{"compound": "Si-I", "system": "Au_Si–B_Si, charge 0, spin 1, about C1 symmetry, nucleus: Si with 3 Si at 2.34 to 2.37 Å and 1 Au at 2.49 Å, 4.07 Å from the atom with the most spin", "method": "r2SCAN on HSE06 geometries", "remark": "the ground state is unsure; the isotropic part lacks core polarization", "isotropic hyperfine constant a(²⁹Si) [MHz]": -67.6, "²⁹Si anisotropic HFCC A_aniso (A∥ = A_iso + 2A_aniso) [MHz]": -13.8}
{"compound": "4H-SiC", "system": "Cl_C–V_Si, 4H polytype, charge +1, spin 1, on the hexagonal site of Si and the quasi-cubic site of C, about Cs symmetry, nucleus: Si with 4 C at 1.83 to 1.91 Å, 1.83 Å from the atom with the most spin, mean of 2 alike", "method": "r2SCAN on HSE06 geometries", "remark": "the isotropic part lacks core polarization", "isotropic hyperfine constant a(²⁹Si) [MHz]": 13.4, "²⁹Si anisotropic HFCC A_aniso (A∥ = A_iso + 2A_aniso) [MHz]": -0.12}